Calculated properties

1. Mn occupying an Al site at the coincidence-site-lattice Σ7 (321)[-111] symmetric tilt boundary in CsCl-type RuAl, energetically preferred site, 1.00 nm² of boundary area per solute atom: DFT-r2SCAN distance from the Mn solute to the nearest Ru atom 2.50 Å, distance from the Mn solute to the nearest Al atom 2.71 Å, QTAIM charge of the Mn solute 0.64 e, magnetic moment of the Mn solute (Hirshfeld) 3.16 μ_B, volume of the Voronoi polyhedron around the Mn solute 13.5 Å³